| formula | space group | case | theory | remark | result |
|---|---|---|---|---|---|
| bare Au(111) | - | ordered monolayer of the phosphonic acid C8H19O3P (R-PO(OH)2 → RPO3H* + ½ H2, R = octyl) | r2SCAN+rVV10 on rev-vdW-DF2 geometries | not checked against measurements; without the herringbone reconstruction; a small difference, which magnifies errors | reaction energy per added molecule (on going from 3.43 to 3.92 per nm², negative if favourable) -1.2 eV; reaction energy per added molecule (on going from 3.92 to 4.58 per nm², negative if favourable) -1.7 eV |
| reactant complex of the gas-phase reaction Si(CH3)2(N(CH3)2)2 + Si(OH)(OSiH3)3 → Si(OH)(CH3)2(N(CH3)2) + Si(OSiH3)3(N(CH3)2) | - | singlet; second reactant: a molecular model of a lone silanol; surface modeled: silica | PW6B95-D3(BJ)//ωB97X-D3(BJ) | not checked against measurements | enthalpy at 298 K relative to the separated reactants -48.7 kJ/mol |
| Cl atom adsorbed on the Si-terminated Mo5Si3(110) surface | - | - | r2SCAN+rVV10//rev-vdW-DF2 | the same calculation in rev-vdW-DF2 missed its lab check | adsorption energy (negative if bound) -3.95 eV; formation energy (against HCl(g) and H2(g)) -1.68 eV |
| molybdenum phosphide MoP | P-6m2, No. 187 | Cu substituting for Mo (CuMo), rich limits set by the pure elements or spontaneous vacancies, ignoring other compounds | DFT-r2SCAN | not checked against measurements | solution energy (Mo-rich, Cu from bulk Cu) 2.44 eV; solution energy (P-rich, Cu from bulk Cu) 1.03 eV |
| amorphous indium gallium oxide with an atomic In:Ga ratio of 1:1 | - | Ga atom (neighbours O at 1.82, 1.83 and 1.90 Å; H at 1.62 Å; nearest metal Ga at 3.15 Å; 1.62 Å from the defect) at an O vacancy holding one H (charge +1; as H on metal; the missing O was bonded to 1 In and 2 Ga; nearest metals Ga at 1.7 Å, In at 2.2 Å, Ga at 2.8 Å, In at 3.4 Å and Ga at 3.6 Å) | DFT-r2SCAN | not checked against measurements; a learned potential made the glass; includes a lasting rearrangement of the glass; without the cell's charged background, about 0.2 eV higher per unit of positive charge; with the core hole its sign may differ | initial-state Ga 1s binding-energy shift (relative to its element's mean in the defect-free film) 0.28 eV; initial-state Ga 1s binding-energy shift (relative to the same atom without the defect) 0.26 eV |
| vapor-phase conversion of PtCl2(CO) into Pt(SiH3)2Cl2(CO) via Si2H6 oxidative addition | - | - | ωB97M-V//ωB97X-D3(BJ) | - | Eckart tunneling factor at the highest transition state (100 °C) 1; Eckart tunneling factor at the highest transition state (200 °C) 1; Eckart tunneling factor at the highest transition state (300 °C) 1; Eckart tunneling factor at the highest transition state (400 °C) 1 |
| gas-phase dissociation Ru(allyl)(CO) → Ru(allyl) + CO | - | - | r2SCAN-D4//ωB97X-D3(BJ) | not checked against measurements | bond dissociation energy at 0 K 2.55 eV |
| 4H-SiC | P63mc, No. 186 | vacancy–N complex (VSi–NC), 4H polytype, charge 0, spin 3/2, on the hexagonal site of C and the quasi-cubic site of Si, about Cs symmetry, nucleus: C with 4 Si at 1.88 to 1.91 Å, 2.92 Å from the atom with the most spin, mean of 2 alike | r2SCAN on HSE06 geometries | a state with opposed spins is lower; not HSE06's ground state | net spin on the atom (in its Voronoi cell) 0.046 electrons |
| formation of [ReO3(H3SiO4)(H2O)2] from [ReO3(OH)(H2O)] and H4SiO4 in aqueous solution | - | ligand, in any protonation state: silicate | ωB97M-V/SMD//B3LYP-D4 with no outer waters | not checked against measurements, and ωB97M-V/SMD's mean absolute error on binding constants is 8.1 log units | log10 of the equilibrium constant at 25 °C -3.5; standard Gibbs energy of reaction at 25 °C 20.0 kJ/mol |
| amorphous HfO2 film surface with an areal OH density of 6.7/nm² | - | reaction OH* + benzotriazole → C6H4N3* + H2O, 1.19 nm² cell | HSE06-D3(BJ)//r2SCAN+rVV10 | not checked against measurements; one patch of a glass that a learned potential made; other bonds change too | reaction energy (from the separated reactants to the adsorbed products) -1.31 eV; reaction energy (from the separated reactants to the separated products) 0.54 eV; desorption energy of the gaseous product 1.85 eV |
| [Cu(C2H3N3)(H2O)5]²⁺ + C2H3N3 = [Cu(C2H3N3)2(H2O)3]²⁺ + 2 H2O (aqueous) | - | ligand, in any protonation state: 1,2,4-triazole | PBE0-D3(BJ)/SMD//B3LYP-D4 with 12 explicit outer waters | the same calculation in ωB97M-V/SMD missed its lab check; the method's mean absolute error on like measurements is 2.2 log units | log10 of the binding constant at 25 °C 5.5 |
| monoanion [MoF7]⁻ in water solution | - | capped octahedral, singlet | ωB97M-V/SMD//B3LYP-D4 with no outer waters | - | intrinsic atomic orbital charge on Mo 2.37 e; mean intrinsic atomic orbital charge per F ligand -0.48 e |
| amorphous Mo80N20 | - | melt-quenched | DFT-PBEsol | a learned potential made the glass | typical distance from N to the nearest N 3.09 Å; typical distance from N to the nearest Mo 2.03 Å; typical distance from Mo to the nearest Mo 2.58 Å |
| CH3NC* on Ru(0001) | - | - | rev-vdW-DF2 | - | shortest bond from adsorbate C to surface Ru 2.02 Å; shortest bond from adsorbate N to surface Ru 2.17 Å; longest C-N bond length within the adsorbate 1.45 Å; longest C-H bond length within the adsorbate 1.11 Å |
| hexagonal wurtzite AlN containing lanthanum on 8.33% of cation sites, arranged as whole columns along [0001] | - | stress-free, Al44La4N48 cell, single domain | DFT (LDA) | the same calculation in r2SCAN+rVV10 missed its lab check | piezoelectric constant d33 4.2 pm/V; piezoelectric constant d31 -2.1 pm/V; piezoelectric constant d15 -5.9 pm/V; piezoelectric constant d33,f of a clamped film (along c) 3.11 pm/V |
| anatase TiO2 with 1 In for Ti and 1 Ta for Ti in 8 formula units | - | lowest arrangement found, stress-free, space group P-42m, the ideal anatase cell's axes a ≤ b | DFT (LDA) | the same calculation in r2SCAN+rVV10 missed its lab check; functionals disagree on whether it's polar; its symmetry isn't settled | soft-mode frequency along a 77 cm-1; soft-mode frequency along b 77 cm-1; soft-mode frequency along c 325 cm-1; soft-mode share of the ionic permittivity along a 0.54; soft-mode share of the ionic permittivity along b 0.54; soft-mode share of the ionic permittivity along c 0.41 |